Computed values

At the GGA-PBEsol level, Gd substituting for Nd in NdCoSi3 (space group I4mm) (1 in 5) shows a mean density of states in a window of roughly ±0.4 eV centred on EF of 1.152 states/eV per atom, a spin polarization near the Fermi level of 70.00 %, a total magnetization of the cell of 19.87 μ_B and a maximum atom-resolved spin moment of 6.898 μ_B. At the r2SCAN+rVV10 level, a Ru substitutional on S in GaS (space group #166) (site fraction 1/14) shows a unit-cell edge length a of 3.591 Å, a cell length c of 22.13 Å, an average distance from the dopant site to its 3 nearest neighbors of 2.534 Å and an atomic volume change ΔΩ/Ω0 of -4.670 %. At the GGA-PBEsol level, CrB-type TaB shows an enthalpy of formation of -0.87 eV atom⁻¹. At the GGA-PBEsol level, a (010)-oriented surface of Ag₃Au₂ (space group #71) (4.1 Å thick layer) shows a specific surface energy of 1.18 J/m².